Computed values

Formula & Symmetry & Functional & Remark & Lowest photon energy with direct absorption coefficient α$_{dir}$ ≥ 1 μm⁻¹ [eV] & Calculated absorption threshold measured from the band-gap energy [eV] & Lowest photon energy with direct absorption coefficient α$_{dir}$ ≥ 10 μm⁻¹ [eV] & α$_{direct}$ at λ = 589 nm [per μm] & Ideal solar cell efficiency for a 0.5 μm thick absorber with direct absorption only [%] \\
\hline
monoclinic C$_{11}$H$_{11}$Br$_{2}$N$_{2}$Sb & P2$_{1}$/m & r²SCAN+rVV10 shifted to the HSE06 gap & - & 2.93 & 0.12 & 3.76 & 0.00 & 4.1 \\
orthorhombic BiCs$_{5}$O$_{4}$F$_{2}$ & Amm2 & r²SCAN+rVV10 shifted to the HSE06 gap & - & 3.91 & 0.19 & 4.16 & 0.00 & 0.2 \\
MgFeO$_{4}$B warwickite & - & r²SCAN+U shifted to the HSE06 gap & - & 3.53 & 0.06 & 3.72 & 0.00 & 1.1 \\
rhombohedral GdLi$_{2}$IO$_{6}$ & R-3 & r²SCAN shifted to the HSE06 gap & - & 5.11 & 0.36 & 5.78 & 0.00 & 0.0 \\
C2H8B2F6LiNO & Cmcm & r²SCAN+rVV10 shifted to the HSE06 gap & - & 9.33 & 0.31 & 10.37 & 0.00 & 0.0 \\
orthorhombic FeF$_{2}$ & Pbca & r²SCAN+U shifted to the HSE06 gap & - & 4.35 & 0.63 & 6.52 & 0.00 & 0.0 \\
triclinic C$_{14}$H$_{13}$AgBF$_{4}$N$_{5}$ & P-1 & r²SCAN+rVV10 shifted to the HSE06 gap & - & 3.21 & 0.02 & 3.72 & 0.00 & 2.1 \\
CaAl4O7 & Pmn21 & r²SCAN shifted to the HSE06 gap & - & 5.98 & 0.40 & 6.92 & 0.00 & 0.0 \\
rhombohedral CoOHF & R3m & r²SCAN+U+rVV10 shifted to the HSE06 gap & - & 4.96 & 0.54 & 6.23 & 0.00 & 0.0 \\
monoclinic ZnPb$_{2}$O$_{2}$I$_{2}$ & C2/m & r²SCAN shifted to the HSE06 gap+SOC & - & 2.85 & 0.03 & 3.30 & 0.00 & 6.1 \\
monoclinic CoSbF$_{5}$ & C2/c & r²SCAN+U shifted to the HSE06 gap & - & 4.98 & 0.34 & 5.80 & 0.00 & 0.0 \\
MnVO4 & Imma & r²SCAN+U shifted to the HSE06 gap & - & 3.04 & 0.23 & 3.40 & 0.00 & 3.7 \\
K2GeCl4F2 & C2/m & r²SCAN shifted to the HSE06 gap & - & 5.27 & 0.70 & 5.74 & 0.00 & 0.0 \\
triclinic C$_{13}$H$_{12}$Br$_{2}$N$_{4}$OPb & P-1 & r²SCAN+rVV10 shifted to the HSE06 gap & - & 3.07 & 0.01 & 3.62 & 0.00 & 3.7 \\
La2MgVO6 & R-3 & r²SCAN+U shifted to the HSE06 gap & - & 2.90 & 0.11 & 2.91 & 0.00 & 3.0 \\
trigonal Pb$_{2}$Na$_{2}$Ge$_{2}$O$_{7}$ & P-3 & r²SCAN shifted to the HSE06 gap & - & 4.15 & 0.45 & 4.50 & 0.00 & 0.0 \\
monoclinic C$_{2}$H$_{10}$As$_{2}$N$_{2}$O$_{4}$ & C2/c & r²SCAN+rVV10 shifted to the HSE06 gap & - & 4.83 & 0.06 & 5.57 & 0.00 & 0.0 \\
CuSn(PO4)2 & P21/m & r²SCAN shifted to the HSE06 gap & - & 4.32 & 0.00 & 4.36 & 0.00 & 0.0 \\
tetragonal BaPtCm$_{2}$O$_{5}$ & P4/mbm & r²SCAN shifted to the HSE06 gap & - & 3.95 & 0.02 & 4.11 & 0.00 & 0.0 \\
Cs2RbTbCl6 & P21/c & r²SCAN+rVV10 shifted to the HSE06 gap & 4f levels left out & 6.92 & 0.14 & 7.04 & 0.00 & 0.0 \\
LaTiF7 & P21/c & r²SCAN shifted to the HSE06 gap & - & 6.77 & 0.05 & 6.88 & 0.00 & 0.0 \\
rhombohedral PbK$_{2}$GeCl$_{6}$ & R3 & r²SCAN shifted to the HSE06 gap+SOC & - & 3.06 & 0.04 & 3.67 & 0.00 & 3.7 \\
monoclinic C$_{12}$H$_{16}$N$_{2}$O$_{4}$S & C2 & r²SCAN+rVV10 shifted to the HSE06 gap & - & 5.22 & 0.18 & 5.48 & 0.00 & 0.0 \\
monoclinic CuC$_{4}$N$_{2}$H$_{4}$Cl$_{2}$ & C2/m & r²SCAN+rVV10 shifted to the HSE06 gap & - & 3.25 & 0.08 & 3.32 & 0.00 & 2.2 \\
orthorhombic ZrF$_{4}$ & Ccce & r²SCAN+rVV10 shifted to the HSE06 gap & - & 7.95 & 0.08 & 8.42 & 0.00 & 0.0 \\
orthorhombic Gd$_{2}$CN$_{3}$Br & Cmmm & r²SCAN shifted to the HSE06 gap & - & 3.51 & 0.75 & 4.24 & 0.00 & 1.5 \\
monoclinic Cs$_{2}$ThN$_{6}$O$_{18}$ & P2$_{1}$/c & r²SCAN shifted to the HSE06 gap & - & 5.87 & 0.06 & 6.04 & 0.00 & 0.0 \\
triclinic C$_{14}$H$_{18}$O$_{12}$S$_{2}$Zn & P-1 & r²SCAN+rVV10 shifted to the HSE06 gap & - & 3.99 & 0.28 & 4.29 & 0.00 & 0.2 \\
Ba3HfSn2O9 & P-3m1 & r²SCAN shifted to the HSE06 gap & - & 4.75 & 0.41 & 5.61 & 0.00 & 0.0 \\
trigonal CrAl$_{2}$La$_{3}$O$_{9}$ & P-3m1 & r²SCAN+U shifted to the HSE06 gap & - & 4.59 & 0.62 & 4.98 & 0.00 & 0.0 \\
TcH3C2O2Cl2 & P-1 & r²SCAN+rVV10 shifted to the HSE06 gap & - & 2.96 & 0.02 & 3.02 & 0.00 & 4.4 \\
MoOF4 & P21/c & r²SCAN+rVV10 shifted to the HSE06 gap & - & 5.59 & 0.02 & 6.39 & 0.00 & 0.0 \\